Computed values

Compound; System; Theory; Remark; Zn 2p XPS binding energy shift vs. the mean over Zn atoms in the defect-free film [eV]
reduced-density amorphous InGaZnO₄ (ρ = 4.75 g cm⁻³); "Zn atom (neighbours O at 1.88, 1.97 and 1.98 Å; H at 1.74 Å; nearest metal In at 2.99 Å; 1.74 Å from the defect) at an O vacancy holding one H (charge +1; as H on metal; the missing O was bonded to 1 In, 1 Ga and 1 Zn; nearest metals In at 2.0 Å, Zn at 2.0 Å, Ga at 3.4 Å, In at 3.6 Å and Zn at 4.1 Å)"; LAK ΔSCF on r2SCAN geometries; "not checked against measurements; a learned potential made the glass; without the cell's charged background, about 0.2 eV higher per unit of positive charge"; 0.21
amorphous Ga-Zn mixed oxide with a molar Ga-to-Zn ratio of 1:5; "Zn atom (neighbours O at 1.82, 1.89 and 1.95 Å; nearest metal Ga at 2.66 Å; 2.43 Å from the defect) at an O vacancy (charge +2; the missing O was bonded to 4 Zn; nearest metals Zn at 2.4 Å, Zn at 2.5 Å, Zn at 2.5 Å, Zn at 2.7 Å and Zn at 3.6 Å)"; r2SCAN ΔSCF; "not checked against measurements; a learned potential made the glass; without the cell's charged background, about 0.2 eV higher per unit of positive charge"; 1.20
amorphous InGaZnO_x (In/Ga/Zn molar ratio 1/3/6); "Zn atom (neighbours O at 1.88, 1.89, 1.92 and 2.11 Å; nearest metal Ga at 2.95 Å; 2.75 Å from the defect) at an O vacancy (charge +2; the missing O was bonded to 1 Ga and 3 Zn; nearest metals Zn at 2.0 Å, Zn at 2.5 Å, Zn at 2.7 Å, Ga at 2.8 Å and Ga at 3.1 Å)"; r2SCAN ΔSCF; "not checked against measurements; a learned potential made the glass; includes a lasting rearrangement of the glass; without the cell's charged background, about 0.2 eV higher per unit of positive charge"; -0.58
amorphous In-Ga-Zn oxide (In:Ga:Zn = 1:1:4); "Zn atom (with a share of the trapped electrons; neighbours O at 1.98, 2.03 and 2.03 Å; nearest metal Zn at 2.52 Å; 1.76 Å from the defect) at an O vacancy (charge 0; the missing O was bonded to 4 Zn; nearest metals Zn at 1.5 Å, Zn at 1.8 Å, Zn at 1.9 Å, Zn at 3.2 Å and Zn at 3.3 Å)"; HSE06 ΔSCF on r2SCAN geometries; "not checked against measurements; a learned potential made the glass"; -0.09